1. rhombohedral MgCdTe<sub>2</sub> (R3m, No. 160): DFT-HSE06 lattice constant a 4.608 Å, lattice constant c 22.51 Å, density 4.717 g/cm³, mean distance to the nearest neighbour 2.808 Å, shortest distance from Te to its first shell of neighbours 2.797 Å, longest distance from Te to its first shell of neighbours 2.842 Å
2. Ta2Se3 (P21/m), -2% biaxial strain in the (010) plane: r2SCAN+SOC volume 19.8 Å³ per atom
3. La3RuZn2 (P4/mmm), -0.8% biaxial strain in the (001) plane: DFT-PBEsol calculated band gap 0.00 eV
4. trigonal HfRuI<sub>6</sub> (P-31m, No. 162), +1.5% biaxial strain in the (0001) plane: HSE06+D3 lowest optical phonon at the zone centre (negative if imaginary) -32.75 cm⁻¹
5. MgZn2As2 (P-3m1): PET-OMat-S (machine-learned potential) formation energy -0.31 eV per atom
6. tetragonal Ti<sub>4</sub>Mn (I4/m, No. 87): DFT-PBEsol lowest optical phonon at the zone centre (negative if imaginary) 75.97 cm⁻¹
7. monoclinic Ti<sub>2</sub>Cu<sub>3</sub> (C2/m, No. 12): DFT-r2SCAN density 6.970 g/cm³, mean distance to the nearest neighbour 2.576 Å, lattice constant a 8.856 Å, lattice constant b 2.952 Å, lattice constant c 6.479 Å, β of the conventional cell 126.3 °
8. CsSnTeS2 (P1): DFT-PBEsol shear modulus (Hill average) 5.32 GPa, Young's modulus (Hill average) 14.15 GPa, highest zone-centre vibration of the computed cell 439.1 cm⁻¹, energy of mixing from CsSnS3 and CsSnTe3 in the P-1 structure 38.69 meV/atom, Poisson's ratio (Hill average) 0.331, longitudinal speed of sound in a polycrystal 2.248 km/s
9. tetragonal LaZnSi (P4/nmm, No. 129): PET-OMAD-S (machine-learned potential) formation energy -0.45 eV per atom
10. TiZrSn2As2 (P4mm): PET-MAD-S 1.6 (machine-learned potential) lowest optical phonon at the zone centre (negative if imaginary) 48.11 cm⁻¹
11. triclinic In<sub>5</sub>SnBi<sub>2</sub>SbTe (P1, No. 1): MACE-MPA-0+D3(BJ) (machine-learned potential) transverse speed of sound in a polycrystal 1.368 km/s, elastic Debye temperature 138.6 K
12. hexagonal NbPdGa (P-6m2, No. 187): r2SCAN+SOC volume 15.7 Å³ per atom
13. orthorhombic TaWN<sub>2</sub> (Pmn2<sub>1</sub>, No. 31): DFT-HSE06 calculated band gap 0.00 eV
14. orthorhombic H<sub>5</sub>NCl<sub>2</sub> (Imm2, No. 44): rVV10 shear modulus (Hill average) 5.49 GPa, Young's modulus (Hill average) 14.87 GPa, Poisson's ratio (Hill average) 0.355
15. rhombohedral Cs<sub>2</sub>AuBr (R-3m, No. 166): DFT-PBEsol bulk modulus 11 GPa
16. Co5PtNi2 (I4/mmm): DFT-r2SCAN density 11.04 g/cm³, mean distance to the nearest neighbour 2.507 Å, lattice constant a 5.015 Å, lattice constant c 7.261 Å, mean distance from Co to its 12 nearest neighbours 2.527 Å, mean distance from Pt to its 12 nearest neighbours 2.527 Å
17. monoclinic Be<sub>2</sub>Sn<sub>2</sub>P<sub>3</sub>Sb (C2, No. 5), on the lattice of Be2Sn2P3As: DFT-PBEsol (remark: doubtful: the gap is so narrow that the bands may be crossed or inverted) calculated smallest direct gap 0.282 eV
18. KErPo2 (P63/mmc): DFT-r2SCAN formation energy -1.26 eV per atom
19. Au4Si (I-42m): DFT-PBEsol density of states within about 0.4 eV of the Fermi level 0.151 states/eV per atom
20. monoclinic Hg<sub>4</sub>Zn<sub>2</sub>SeTe<sub>5</sub> (Cm, No. 8): DFT-HSE06 hole mass (harmonic mean over directions) 0.091 m_e
21. hexagonal CsAcSe<sub>2</sub> (P6<sub>3</sub>/mmc, No. 194), +1.6% biaxial strain in the (11-20) plane, other dimensions held: TPSS energy relative to the unstrained cell 3.840 meV/atom, mean in-plane stress, positive in tension 0.980 GPa
22. cubic Mg<sub>2</sub>AuAg (Fm-3m, No. 225), started as Fm-3m: DFT-PBEsol formation energy -0.44 eV per atom
23. hexagonal CsIF<sub>2</sub> (P6<sub>3</sub>/mmc, No. 194): DFT-PBEsol calculated band gap 2.43 eV
24. Cd2Zn4TeSSe4 (P1): DFT-r2SCAN formation energy -0.77 eV per atom